Simulation summary

| Formula | Symmetry | Functional | Result |
|---|---|---|---|
| Mg-Pd-Ag compound MgPdAg | P6₃/mmc | DFT-r2SCAN | mean Bader charge (Mg) 1.58 e; mean Bader charge (Pd) -1.16 e; mean Bader charge (Ag) -0.42 e |
| CsTeS₂ | P2/c | r2SCAN+rVV10 | mean Bader charge (Cs) 0.82 e; mean Bader charge (Te) 0.80 e; mean Bader charge (S) -0.81 e |
| Ca4GaAl | F-43m | DFT-r2SCAN | mean Bader charge (Ca) 1.15 e; mean Bader charge (Ga) -2.77 e; mean Bader charge (Al) -1.52 e |
| barium manganese uranium sulfide Ba₃MnUS₆ | R3̄c | r2SCAN+rVV10 | mean Bader charge (Ba) 1.48 e; mean Bader charge (Mn) 1.23 e; mean Bader charge (U) 2.06 e; mean Bader charge (S) -1.29 e |